Relaxed structures from a DFT study of a Si vacancy near the interface of SiO2 on 4H-SiC(1-100)

They can include metastable forms and reference structures, such as a clean host or a free molecule. Learned potentials proposed many of the starting structures, and made any amorphous part.

A periodic cell (C80H4O69Si111, charge -4), relaxed in HSE06:
264
Lattice="12.3112 0 0 0 10.0772 0 -0.1149 0.7693 25.09" pbc="T T T"
Si 7.639 5.16 0.229
Si 4.54 5.272 0.182
C 7.772 7.066 0.216
C 4.621 7.191 0.163
H 3.054 10.024 0.188
Si 1.487 5.28 0.341
C 1.498 7.18 0.258
Si 10.745 5.142 0.365
C 10.749 7.036 0.379
Si 3.025 2.792 1.142
C 9.158 4.536 1.148
C 12.284 4.532 1.138
C 6.086 4.572 1.056
Si 6.172 7.764 1.087
Si 0 2.654 1.174
Si 6.1 2.687 1.168
C 3.068 4.683 1.158
Si 12.287 7.748 1.225
Si 3.063 7.751 1.177
Si 9.227 7.751 1.227
C 3.056 9.617 1.206
C 6.177 9.648 1.183
C 9.2 9.648 1.206
C 12.237 9.627 1.208
Si 9.2 2.692 1.261
C 1.539 2.065 2.009
C 4.556 2.097 2.011
Si 1.512 0.199 2.061
Si 4.59 0.2 2.054
Si 7.673 0.187 2.122
Si 10.74 0.184 2.131
C 7.641 2.081 2.084
C 10.754 2.075 2.084
Si 6.102 5.209 2.906
C 3.06 7.127 2.928
C 6.156 7.11 2.864
Si 0.029 5.18 2.996
Si 3.002 5.227 2.993
Si 9.202 5.203 2.952
C 9.214 7.103 2.961
C 12.29 7.093 2.951
C 1.522 4.546 3.696
Si 4.558 2.719 3.821
Si 1.522 2.771 3.829
C 4.59 4.597 3.809
C 7.65 4.591 3.806
C 10.738 4.587 3.822
Si 4.59 7.735 3.808
Si 7.67 7.726 3.828
C 1.506 9.644 3.805
C 4.599 9.632 3.817
Si 7.658 2.705 3.854
Si 10.768 2.711 3.859
Si 1.518 7.72 3.896
Si 10.772 7.714 3.861
C 7.674 9.618 3.863
C 10.744 9.612 3.869
Si -0.01 0.191 4.739
Si 3.038 0.191 4.715
Si 6.121 0.183 4.721
Si 9.218 0.178 4.747
C -0.02 2.08 4.715
C 3.048 2.079 4.703
C 6.116 2.076 4.696
C 9.208 2.075 4.724
Si 4.534 5.205 5.619
Si 7.661 5.216 5.599
Si 10.795 5.205 5.633
C 4.602 7.116 5.579
C 7.671 7.111 5.596
C 10.749 7.108 5.618
C 1.514 7.266 5.611
Si 3.009 7.714 6.45
Si 6.117 2.713 6.466
Si 9.223 2.715 6.5
Si -0.026 2.771 6.483
Si 3.04 2.772 6.468
C 6.14 4.595 6.457
C 9.187 4.599 6.473
Si 0.025 7.711 6.469
Si 6.123 7.731 6.463
Si 9.224 7.729 6.48
C 3.071 9.639 6.496
C 6.139 9.62 6.487
C 9.211 9.619 6.511
C 12.262 9.637 6.514
C 3.185 4.545 6.574
C 12.137 4.543 6.585
C 4.604 2.054 7.332
Si 1.508 10.268 7.35
Si 4.592 10.263 7.347
C 1.498 2.076 7.354
C 7.666 2.075 7.352
C 10.737 2.064 7.407
Si 7.674 10.261 7.36
Si 10.753 10.269 7.389
Si 3.046 5.205 8.21
Si 6.112 5.21 8.221
Si 9.224 5.213 8.249
Si 12.269 5.206 8.216
C 6.146 7.108 8.246
C -0.037 7.11 8.292
C 3.065 7.111 8.274
C 9.213 7.113 8.271
Si 1.488 2.706 9.089
Si 4.593 2.716 9.052
Si 7.665 2.705 9.106
C 1.49 4.582 9.149
C 7.658 4.591 9.101
Si 1.515 7.726 9.119
Si 4.61 7.718 9.12
Si 7.677 7.738 9.132
C 4.603 9.604 9.126
C 7.682 9.626 9.145
Si 10.752 2.723 9.162
C 4.618 4.597 9.202
C 10.718 4.607 9.25
Si 10.747 7.734 9.16
C 1.502 9.62 9.152
C 10.755 9.625 9.181
C 3.055 2.041 9.9
C 6.112 2.065 9.956
C 9.193 2.075 10.023
Si 3.059 10.223 9.977
Si 6.128 10.261 9.973
Si 9.221 10.272 10.025
C -0.013 2.092 10.1
Si -0.019 10.267 10.054
Si 7.654 5.227 10.834
Si 1.483 5.229 10.879
C 1.519 7.12 10.931
C 4.669 7.108 10.934
C 7.682 7.13 10.937
Si 4.654 5.213 10.963
Si 10.708 5.25 11.01
C 10.71 7.145 10.997
Si 3.034 2.699 11.575
Si 6.073 2.677 11.687
C 3.032 4.582 11.742
Si 9.208 2.69 11.774
C 9.12 4.569 11.805
Si 3.108 7.687 11.753
Si -0.027 7.752 11.788
Si 6.173 7.8 11.811
C 3.076 9.563 11.785
C 6.142 9.676 11.757
C 9.221 9.692 11.834
Si -0.012 2.749 11.888
C 6.214 4.547 11.87
C -0.045 4.643 11.925
Si 9.18 7.815 11.851
C -0.018 9.619 11.878
C 1.615 2.05 12.634
C 4.516 2.092 12.576
C 7.603 2.121 12.634
Si 4.59 10.279 12.622
Si 7.65 10.334 12.647
C 10.738 2.086 12.7
Si 1.571 10.224 12.651
Si 10.764 10.294 12.758
O 8.697 4.928 13.171
O 3.271 6.924 13.228
O 12.24 7.101 13.309
Si 2.978 5.332 13.42
Si 7.154 4.429 13.501
O 6.385 7.509 13.461
O 8.977 7.57 13.503
Si 0.089 5.502 13.581
H 10.674 2.474 13.723
O 2.116 2.515 13.928
O 7.315 2.822 13.886
H 4.627 9.841 14.037
Si 3.753 2.783 14.083
O 1.561 5.249 14.195
O 1.721 9.74 14.21
O 7.615 9.736 14.179
O 3.982 4.405 14.328
Si 7.661 8.11 14.303
O 10.822 9.853 14.363
O 11.404 5.101 14.809
O 6.637 5.102 14.857
O 4.177 2.101 15.473
Si 1.761 9.023 15.635
O 2.79 7.764 15.742
O 7.664 7.841 15.914
Si 11.189 9.435 15.871
O 0.242 8.553 15.969
Si 11.338 4.693 16.356
Si 6.098 5.168 16.357
O 11.022 3.108 16.463
O 5.075 6.426 16.456
O 9.971 8.695 16.611
O 2.287 10.112 16.737
O 11.508 0.631 16.806
Si 3.987 7.546 16.816
Si 4.183 2.857 16.891
O 5.468 3.806 16.965
O 2.943 3.869 17.111
O 10.117 5.447 17.084
O 4.63 9.043 17.081
O 0.435 4.935 17.165
Si 8.513 8.365 17.218
O 7.403 5.282 17.263
Si 11.695 2.046 17.474
O 0.932 2.433 17.723
Si 3.593 10.167 17.697
O 4.179 1.588 17.911
Si 1.524 3.937 17.855
Si 8.786 5.539 17.996
O 7.793 9.645 17.968
O 3.26 7.132 18.209
O 8.677 7.149 18.319
O 11.037 2.161 18.936
O 8.871 4.368 19.134
O 3.197 9.621 19.172
O 1.808 4.339 19.388
Si 3.339 8.044 19.549
Si 8.02 10.207 19.511
O 9.59 9.806 19.645
O 7.884 1.796 19.783
O 4.821 7.799 20.124
Si 8.543 3.27 20.319
O 2.082 7.647 20.446
O 11.706 8.197 20.365
Si 11.277 2.191 20.541
O 7.006 9.322 20.465
Si 10.671 9.396 20.779
Si 1.218 4.368 20.9
O 11.528 0.675 21.047
O 0.187 3.123 21.011
O 0.407 5.774 21.044
O 9.896 2.823 21.086
Si 0.625 7.381 21.094
Si 6.092 8.081 21.086
O 6.899 6.681 21.246
O 7.767 4.21 21.417
O 2.444 4.169 21.95
O 9.676 8.985 21.96
Si 7.79 5.672 22.181
O 9.224 6.463 22.292
O 5.451 8.372 22.515
O 0.649 7.929 22.582
Si 9.374 7.894 23.094
O 2.937 8.997 23.139
Si 2.765 4.536 23.523
O 4.13 5.434 23.723
O 7.343 5.478 23.721
Si 1.415 8.805 23.704
Si 4.47 8.943 23.662
O 0.75 10.305 23.694
O 4.994 10.498 23.748
O 7.658 0.893 23.886
O 10.487 0.866 23.91
O 1.481 5.457 23.891
O 7.991 8.211 23.909
H 10.59 5.55 24.023
O 10.646 8.121 24.055
Si 11.976 1.034 24.608
Si 6.187 1.114 24.601
O 2.876 3.273 24.554
Si 9.076 1.204 24.651
O -0.109 2.649 24.766
O 5.979 2.721 24.765
O 9.079 2.824 24.838

A periodic cell (C160H8O138Si223, charge +2), relaxed in HSE06:
529
Lattice="12.3112 10.0772 0 -12.3112 10.0772 0 -0.1149 0.7693 25.09" pbc="T T T"
Si -4.668 5.174 0.208
Si 4.543 5.291 0.188
C -4.529 7.076 0.218
C 7.782 7.082 0.205
C -7.693 7.203 0.172
C 4.628 7.2 0.159
H -9.272 10.044 0.195
H 3.051 10.045 0.182
Si -4.669 15.253 0.184
Si 4.539 15.365 0.186
C 1.508 7.191 0.258
Si 1.494 15.381 0.326
C 1.504 17.274 0.254
Si -1.526 5.154 0.427
Si 1.49 5.307 0.358
C -1.551 7.041 0.394
Si -1.544 15.232 0.361
C -1.552 17.127 0.378
Si -9.244 7.775 1.141
Si -6.133 7.776 1.065
Si 3.083 7.778 1.118
Si 6.188 7.781 1.054
Si -6.197 12.774 1.143
Si 6.111 12.778 1.15
Si 3.039 12.871 1.129
C -3.144 14.625 1.136
C -6.22 14.66 1.055
C 6.091 14.662 1.07
Si 0.003 2.669 1.213
Si 3.041 2.795 1.152
C -3.133 4.55 1.176
C 3.041 4.686 1.225
Si -3.082 7.761 1.217
Si -0.014 7.772 1.191
Si 9.232 7.766 1.207
C -9.261 9.65 1.22
C -0.06 9.643 1.213
C 3.063 9.641 1.203
C -6.13 9.66 1.176
C -3.105 9.654 1.202
C 6.187 9.664 1.171
C 9.211 9.665 1.198
Si -0.002 12.729 1.171
Si -3.11 12.778 1.236
C 0.004 14.617 1.187
C 3.048 14.763 1.199
Si -0.014 17.851 1.194
C -0.056 19.737 1.223
Si -3.111 2.705 1.255
C 0.031 4.558 1.284
Si -7.703 10.286 2.03
Si 1.517 10.27 2.049
Si 4.613 10.293 2.022
C -7.744 12.187 2.013
C 1.544 12.163 2.044
C 4.564 12.188 2.012
C -1.553 2.092 2.104
C 1.544 2.132 2.095
Si -10.799 10.294 2.073
Si -4.634 10.271 2.1
Si -1.575 10.265 2.108
Si 7.681 10.274 2.099
Si 10.737 10.272 2.112
C -4.664 12.168 2.075
C -1.554 12.158 2.084
C 7.646 12.171 2.085
Si -6.192 5.223 2.884
Si 6.146 5.226 2.862
C -6.15 7.122 2.867
C 6.17 7.124 2.855
C 3.091 7.156 2.909
Si -3.111 15.294 2.917
C 3.062 17.226 2.931
Si -3.119 5.223 2.95
Si 0.015 5.249 3.044
Si 3.116 5.294 2.954
C -3.087 7.11 2.974
C -0.011 7.121 2.961
Si -0.016 15.282 2.954
Si 3.054 15.335 2.957
C -3.087 17.193 2.958
C -0.014 17.186 2.953
C -4.653 4.598 3.822
C 4.618 4.606 3.798
Si -4.64 7.741 3.822
Si -1.551 7.733 3.845
Si 1.543 7.73 3.803
Si 7.683 7.742 3.814
Si -7.699 7.757 3.79
Si 4.636 7.777 3.775
C -10.804 9.649 3.842
C -7.707 9.647 3.812
C 1.521 9.612 3.837
C 4.613 9.654 3.805
Si -7.714 12.787 3.792
Si -4.643 12.786 3.828
Si -1.556 12.779 3.839
Si 1.524 12.785 3.82
Si 4.579 12.792 3.801
Si 7.656 12.787 3.839
C -4.65 14.675 3.801
C -1.571 14.668 3.821
C 1.521 14.675 3.85
C 4.595 14.683 3.815
Si -1.549 17.814 3.844
Si 1.52 17.828 3.833
Si -1.569 2.705 3.853
Si 1.551 2.752 3.879
C -1.54 4.589 3.883
C -4.633 9.626 3.856
C -1.563 9.614 3.869
C 7.681 9.63 3.855
C 10.749 9.636 3.87
C 1.579 4.711 4.079
Si -0.022 0.187 4.736
C -0.02 2.129 4.737
Si -0.013 10.247 4.721
Si -9.251 10.262 4.702
Si -6.178 10.268 4.71
Si -3.099 10.258 4.736
Si 3.064 10.262 4.696
Si 6.138 10.273 4.711
Si 9.21 10.261 4.742
C -0.017 12.145 4.713
C -9.245 12.16 4.696
C -6.187 12.162 4.688
C -3.101 12.153 4.717
C 3.053 12.155 4.702
C 6.119 12.163 4.697
C 9.206 12.162 4.732
C 1.923 5.382 5.384
Si 4.63 5.265 5.534
Si -4.669 5.231 5.595
Si -1.629 5.205 5.639
C 1.624 6.878 5.553
C -7.712 7.13 5.579
C -4.637 7.119 5.6
C -1.538 7.073 5.626
C 4.631 7.136 5.56
C 7.68 7.12 5.589
Si -4.645 15.307 5.578
Si -1.572 15.301 5.596
Si 1.506 15.304 5.62
Si 4.584 15.308 5.589
C -1.56 17.195 5.614
C 1.513 17.203 5.614
C 2.891 4.707 6.329
Si 3.014 2.749 6.42
Si -6.19 12.785 6.448
Si -0.084 2.635 6.513
C -3.128 4.581 6.513
Si -3.104 7.736 6.505
Si 0.01 7.658 6.484
Si 3.097 7.721 6.482
Si -6.181 7.753 6.48
Si 6.156 7.755 6.473
C -9.27 9.645 6.48
C -6.184 9.645 6.481
C -3.089 9.618 6.501
C 0.007 9.559 6.477
C 3.045 9.604 6.465
C 6.136 9.635 6.479
C 9.211 9.634 6.509
Si -3.098 12.774 6.487
Si -0.031 12.777 6.48
Si 3.039 12.78 6.47
Si 6.114 12.78 6.463
Si 9.179 12.771 6.502
C -6.207 14.673 6.455
C -3.109 14.667 6.479
C -0.044 14.669 6.497
C 3.049 14.672 6.497
C 6.113 14.669 6.473
Si -3.098 17.819 6.494
Si -0.03 17.816 6.508
Si 3.057 17.822 6.487
C -0.034 19.718 6.505
C 1.481 2.129 7.343
Si -7.733 10.28 7.346
C 4.58 12.147 7.324
C -7.756 12.199 7.298
C -4.652 12.157 7.341
C -1.59 2.092 7.415
Si -1.543 10.235 7.385
Si 1.515 10.246 7.368
Si 10.741 10.249 7.407
Si -10.809 10.264 7.373
Si -4.638 10.263 7.368
Si 4.59 10.252 7.351
Si 7.667 10.262 7.378
C -1.553 12.141 7.384
C 1.495 12.141 7.351
C 7.65 12.154 7.362
Si 3.008 5.264 8.216
C -6.175 7.119 8.243
C 6.141 7.12 8.235
Si -6.201 15.309 8.219
Si 6.105 15.304 8.24
Si -3.138 5.227 8.284
Si -0.111 5.216 8.338
C -3.11 7.113 8.271
C -0.038 7.08 8.265
C 3.059 7.133 8.262
Si -3.11 15.303 8.257
Si -0.058 15.299 8.28
Si 3.044 15.3 8.283
C -3.105 17.197 8.265
C -0.044 17.196 8.287
C 3.055 17.198 8.269
Si 1.475 2.692 9.128
C -4.677 4.592 9.105
C 1.462 4.581 9.088
C 4.562 4.605 9.101
Si -7.698 7.738 9.14
Si 1.515 7.743 9.148
Si 4.626 7.738 9.14
C -10.818 9.641 9.148
C -7.724 9.627 9.107
C -4.635 9.634 9.135
C 1.493 9.62 9.145
C 4.59 9.615 9.113
C 7.674 9.632 9.143
Si -7.738 12.794 9.058
Si -4.656 12.786 9.108
Si 1.479 12.769 9.121
Si 4.581 12.779 9.078
Si 7.646 12.782 9.13
C -4.672 14.673 9.077
C 1.479 14.661 9.143
Si -1.582 2.699 9.21
C -1.62 4.59 9.219
Si -1.596 7.742 9.18
Si 7.672 7.747 9.15
Si -4.65 7.751 9.154
C -1.551 9.623 9.164
C 10.749 9.638 9.179
Si -1.563 12.781 9.175
C -1.594 14.676 9.201
C 4.596 14.669 9.165
Si -1.588 17.82 9.187
Si 1.506 17.821 9.151
C -9.271 12.127 9.892
C 3.041 12.119 9.904
C -6.22 12.154 9.927
Si -9.257 10.229 10.003
Si 3.054 10.225 10.004
Si -6.191 10.27 9.979
Si -3.098 10.272 10.035
Si 6.12 10.264 9.991
C 6.096 12.145 9.955
C -3.123 12.154 10.002
C 9.178 12.153 10.025
C -0.025 2.098 10.101
Si -0.027 10.267 10.082
Si 9.205 10.268 10.052
C -0.022 12.168 10.099
Si -0.03 20.343 10.09
Si -4.677 15.311 10.825
Si -4.682 5.235 10.851
Si 1.459 5.24 10.9
Si 4.624 5.224 10.941
C -7.653 7.117 10.921
C -4.64 7.134 10.93
C 1.506 7.123 10.912
C 4.657 7.114 10.913
C 7.671 7.132 10.926
Si 1.469 15.31 10.913
C 1.508 17.204 10.924
Si -1.613 5.259 11.037
C -1.608 7.147 10.98
Si -1.606 15.329 11.012
Si 4.635 15.298 10.977
C -1.611 17.225 10.987
Si -9.288 12.772 11.594
Si 3.024 12.775 11.604
C 3.012 4.585 11.699
C -6.181 9.683 11.741
Si -6.259 12.753 11.684
Si 6.053 12.752 11.709
C 3.021 14.664 11.731
C -3.209 4.562 11.785
Si 3.103 7.698 11.758
Si -6.145 7.81 11.825
Si -0.041 7.764 11.801
Si 6.168 7.804 11.824
C -9.245 9.569 11.779
C 3.065 9.566 11.779
C -3.095 9.698 11.821
C 6.128 9.676 11.75
C 9.212 9.694 11.835
Si -3.112 12.762 11.777
Si 9.195 12.76 11.8
C -6.129 14.626 11.812
C -3.209 14.64 11.762
Si -0.041 17.835 11.806
Si 3.101 17.773 11.766
Si -0.023 2.747 11.924
C -0.058 4.645 11.911
Si -3.15 7.825 11.866
C -0.025 9.624 11.874
Si -0.023 12.827 11.918
C 6.192 14.626 11.851
C -0.059 14.723 11.919
Si -3.149 17.893 11.871
C -0.026 19.701 11.88
C 1.606 2.048 12.641
Si -7.726 10.282 12.634
Si 4.581 10.278 12.642
C 1.604 12.126 12.645
C -7.808 12.17 12.563
C -4.723 12.201 12.605
C 4.501 12.167 12.58
C 7.589 12.198 12.63
C -1.585 2.086 12.708
Si -10.746 10.217 12.688
Si 1.563 10.22 12.685
Si -4.671 10.336 12.652
Si 7.636 10.331 12.665
C -1.588 12.164 12.699
Si -1.557 10.293 12.787
Si 10.753 10.289 12.794
O -3.633 4.94 13.134
O -3.646 15.025 13.107
O 3.269 6.919 13.201
O 3.272 17 13.214
O -0.085 7.095 13.292
O -0.09 17.174 13.301
Si 2.975 5.332 13.417
O -5.931 7.515 13.449
O 6.375 7.504 13.447
Si 2.975 15.411 13.438
O -3.349 7.57 13.491
Si -5.185 14.528 13.489
Si 7.136 14.521 13.517
O -3.354 17.642 13.497
Si 0.07 5.505 13.611
Si 0.066 15.58 13.613
H -1.647 2.474 13.734
H -1.657 12.556 13.723
O -5.024 12.916 13.837
O 2.117 2.529 13.914
O 2.109 12.604 13.922
O 7.296 12.909 13.866
H -7.683 9.834 14.039
H 4.62 9.822 14.044
Si -8.554 12.855 14.104
Si 3.748 12.856 14.117
O 1.556 5.242 14.162
O -10.574 9.711 14.213
O -4.706 9.734 14.164
O 1.734 9.708 14.208
O 7.595 9.725 14.174
O 1.55 15.325 14.175
O 3.993 4.403 14.275
Si -4.66 8.108 14.327
Si 7.645 8.099 14.329
O 3.988 14.479 14.305
O -1.492 9.829 14.354
O 10.818 9.833 14.363
O -5.693 5.125 14.844
O -0.924 5.085 14.804
O -5.711 15.198 14.819
O -0.932 15.163 14.807
O -8.118 12.172 15.469
O 4.186 12.164 15.479
O 2.797 7.739 15.736
Si 1.767 8.999 15.66
O 2.792 17.815 15.747
Si 1.766 19.077 15.666
O -4.655 7.84 15.917
O 7.645 7.831 15.918
O 0.238 8.531 15.945
Si -1.121 9.421 15.887
Si -1.127 19.492 15.895
O 0.237 18.611 15.95
O -1.279 3.093 16.447
Si -0.966 4.678 16.374
Si -0.963 14.764 16.378
Si -6.199 15.239 16.358
Si 6.108 15.238 16.376
O -7.235 6.407 16.46
O 5.083 6.411 16.455
O -1.285 13.181 16.463
O -2.353 8.689 16.599
O -2.36 18.752 16.596
O -10.017 10.096 16.746
O 2.293 10.096 16.739
Si -8.321 7.526 16.834
Si 3.992 7.526 16.827
O -0.787 10.707 16.78
O 11.509 10.696 16.8
Si -8.105 12.917 16.909
Si 4.206 12.914 16.916
O -6.82 13.866 16.941
O 5.496 13.856 16.946
O 2.961 3.851 17.102
O 0.462 4.923 17.135
O -2.173 5.443 17.102
O -7.678 9.023 17.079
O 4.63 9.022 17.081
O 2.969 13.934 17.109
O 0.47 15.008 17.127
O -2.158 15.538 17.115
O -4.872 5.268 17.23
Si -3.801 8.361 17.235
Si 8.5 8.355 17.233
O -4.852 15.33 17.188
Si -0.609 2.035 17.471
Si -0.603 12.116 17.471
O 0.94 2.421 17.715
Si -8.705 10.147 17.711
Si 3.6 10.147 17.709
O 0.944 12.507 17.712
Si 1.539 3.921 17.843
Si 1.543 14.006 17.841
O -8.113 11.644 17.91
O 4.194 11.641 17.918
Si -3.512 5.532 18.005
O -4.524 9.641 17.971
O 7.782 9.642 17.962
Si -3.512 15.607 17.996
O 3.261 7.107 18.215
O 3.269 17.19 18.228
O -3.637 7.142 18.324
O -3.659 17.213 18.324
O -1.273 2.153 18.93
O -1.261 12.209 18.933
O -3.456 14.446 19.141
O -3.448 4.375 19.154
O -9.093 9.603 19.187
O 3.2 9.598 19.18
O 1.81 4.327 19.383
O 1.807 14.418 19.378
Si -4.295 10.209 19.508
Si 8.015 10.213 19.498
Si -8.963 8.027 19.564
Si 3.342 8.022 19.551
O 9.584 9.795 19.636
O -2.728 9.793 19.652
O -4.427 11.867 19.79
O 7.884 11.871 19.784
O 4.818 7.776 20.149
O -7.493 7.771 20.174
Si -3.762 13.334 20.312
Si 8.548 13.334 20.317
O -0.603 8.186 20.37
O -0.612 18.256 20.365
Si -1.036 2.177 20.531
O 2.093 7.628 20.469
O -5.301 9.32 20.476
O 7.008 9.325 20.466
Si -1.03 12.255 20.534
O 2.09 17.72 20.473
Si -1.636 9.391 20.766
Si -1.638 19.468 20.753
Si 1.2 4.349 20.877
Si 1.209 14.432 20.876
O 0.187 3.102 21.024
O 0.194 13.183 21.021
O -2.413 2.806 21.092
O 0.403 5.756 21.059
Si 0.625 7.361 21.072
Si -6.196 8.075 21.081
Si 6.112 8.077 21.06
O -0.787 10.742 21.07
O 11.529 10.739 21.051
O -2.408 12.892 21.084
O 0.412 15.839 21.071
Si 0.623 17.446 21.077
O 6.939 6.691 21.249
O -5.362 6.692 21.277
O -4.526 14.27 21.439
O 7.783 14.265 21.448
O 2.412 4.158 21.975
O -2.613 8.969 21.975
O 9.688 8.991 21.964
O 2.436 14.234 21.955
Si -4.502 5.647 22.183
Si -4.507 15.735 22.162
O -3.058 6.414 22.393
O -3.071 16.516 22.369
O -6.809 8.361 22.546
O 5.493 8.356 22.524
O 0.649 7.893 22.589
O 0.634 18.002 22.585
Si -2.92 7.883 23.092
O -9.365 8.987 23.143
O 2.949 8.989 23.147
Si -2.929 17.98 23.079
Si 2.718 4.51 23.519
Si 2.75 14.597 23.497
Si -7.827 8.943 23.626
Si 4.492 8.944 23.614
O -4.978 5.466 23.742
Si 1.418 8.798 23.654
O -11.525 10.328 23.722
O 0.773 10.303 23.709
O -4.995 15.557 23.717
Si 1.416 18.889 23.658
O 4.063 5.426 23.79
O -7.338 10.506 23.764
O 4.991 10.502 23.755
O 4.101 15.503 23.773
O -4.285 8.245 23.943
O 8.012 8.254 23.927
O -1.808 10.941 23.922
O -4.654 10.979 23.886
O 7.671 10.997 23.884
O 10.52 10.977 23.926
O 1.471 15.512 23.922
O 1.434 5.408 23.968
H -1.606 15.589 24.041
H -1.535 5.468 24.121
O -1.646 8.096 24.08
O -1.658 18.206 24.067
Si -0.306 1.064 24.596
O 2.851 3.272 24.605
Si -0.319 11.118 24.581
Si -6.129 11.201 24.569
Si 6.193 11.207 24.566
Si -3.231 11.285 24.621
Si 9.091 11.303 24.623
O 2.864 13.353 24.579
O -0.067 2.681 24.826
O -0.083 12.732 24.787
O -6.342 12.808 24.761
O 5.976 12.812 24.766
O -3.217 12.904 24.831
O 9.102 12.922 24.846
